Calculated properties

According to GGA-PBEsol, a neutral zirconium-site vacancy in AsHfPZr (space group R3m) (28 atoms per supercell, pure elements as reference) has an E_f of 4.3 eV.
At the GGA-PBEsol level, ZnCd4Se4S (space group I-4) shows a V/N of 26 Å³ per atom.
At the PBEsol+DMFT level, a CoFe₅Hf₆(001) slab (space group Immm) (6.6 Å thick film) shows a largest long-lived d-shell local moment in the paramagnetic state of 0.624 μB, a maximum short-time (τ = 0) d-shell moment of 1.827 μB and a quasiparticle mass enhancement of 1.631.
At the HSE level, CaNi₄Sb₂ (space group P4₂/mnm) shows a D(E) averaged from about 0.4 eV below to about 0.4 eV above EF of 0.549 states/eV per atom.
At the r²SCAN+D3(BJ) level, a substitutional tellurium impurity at the arsenic site (next to 3 Sb) in As₂BiSb (space group R3m) (1 in every 14 substituted) shows a D(E) averaged from about 0.4 eV below to about 0.4 eV above EF of 0.263 states/eV per atom.
According to HSE, the (11-20) surface of InGaAlAs3 (space group P3m1) (4.1 Å film) has a conduction band minimum below the vacuum level of 3.4 eV.
At the r²SCAN level, a PoTi(112̄0) slab (space group P6₃/mmc) (5.6 Å thick film) shows a theoretical E_gap of 0.0 eV.
At the r²SCAN-L level, substitutional zinc in hcp aluminum (space group P6₃/mmc) (1 in every 48 substituted) shows a D(E) averaged from about 0.4 eV below to about 0.4 eV above EF of 0.422 states/eV per atom.
According to r²SCAN, a neutral native calcium interstitial in Al₄Ca₂InPt₃ (space group P4̄m2) (30 atoms/cell) has a maximum host-atom displacement Δr_max of 1.029 Å.
According to BEEF-vdW, CrN₃TiZr (space group I4mm) (remark: doubtful: it includes the strain energy of another functional's geometry) has an enthalpy of formation of -1.2 eV/atom.
According to HSE, a substitutional nickel impurity at the chromium site (site 3 of 4) in Cr₃Se₅Tl (space group P1̄) (1 in every 12 substituted) has a substitution energy E_sub of 1.2 eV.
At the PET-OMat-S (machine-learned potential) level, V3Cr (space group Immm) shows an enthalpy of formation of 0.0 eV/atom.